Simulation summary

- In6GaAlP8 in R3m: r2SCAN+D3(BJ)-ATM calculated widest gap near the Fermi level 1.060 eV, calculated gap between filled and empty levels 1.060 eV
- tetragonal IrHfCa (100) surface in P4/nmm, 9.0 Å thick layer: r2SCAN+SOC work function 3.26 eV
- tetragonal Zn4Mg4Ba3 in I-42m, neutral zinc vacancy, 33 atoms per supercell: MS0 density of states within about 0.4 eV of the Fermi level 0.776 states/eV per atom
- tetragonal OsLaGe3 in I4mm: r²SCAN lattice constant a 4.452 Å, lattice constant c 10.18 Å